{"compound": "monoclinic F1 O5 Sr2 Ta1 Zn1", "space_group": "Pc", "method": "r2SCAN+rVV10", "net moment [μB/atom]": 0.00}
{"compound": "orthorhombic Al2 Hf1 O5", "space_group": "Cmcm", "method": "r2SCAN0", "theoretical band gap [eV]": 8.08}
{"compound": "orthorhombic B1 Mn1 W1", "space_group": "Pnma", "method": "r2SCAN meta-GGA", "shear modulus [GPa]": 203, "Young's modulus [GPa]": 500}
{"compound": "rhombohedral C8 Hf12 Sb8 Te1", "space_group": "R3m", "method": "r2SCAN meta-GGA", "theoretical band gap [eV]": 0.00}
{"compound": "CeThO4", "space_group": "P63mc", "system": "(11-20) surface", "method": "r2SCAN+rVV10", "surface energy [J/m2]": 1.18}
{"compound": "ErMgNi", "space_group": "P-62m", "system": "(0001) surface, no spin", "method": "r2SCAN meta-GGA", "surface energy [J/m2]": 1.19}
{"compound": "(111)-oriented cubic Bi1 K2 O6 Pa1 surface", "space_group": "Fm3̄m", "method": "r2SCAN meta-GGA", "surface energy [J/m2]": 1.22}
{"compound": "rhombohedral Al9 Mg2 Nb4 Ni1 Sc2 Zr2", "space_group": "R3̄m", "method": "r2SCAN meta-GGA", "mean energy of a set of vacancies [eV]": 1.99}
{"compound": "orthorhombic Ga5 In1 Pt3", "space_group": "Imm2", "method": "r2SCAN meta-GGA", "energy of formation [eV/atom]": -0.60}
{"compound": "trigonal Cs1 Sb6 Te6 Ti9", "space_group": "P3̄1m", "method": "r2SCAN+rVV10", "volume [Å³/atom]": 28.9}
{"compound": "rhombohedral F48 Pb1 S7 Sn32", "space_group": "R3", "method": "HSE06 hybrid DFT", "theoretical band gap with spin-orbit coupling [eV]": 1.10}
{"compound": "monoclinic Ca1 Hf1 Te6 Y2", "space_group": "C2/m", "method": "r2SCAN+rVV10", "density [g/cm³]": 5.79, "energy above competing phases [meV/atom]": 43, "cohesive energy [eV/atom]": 4.74}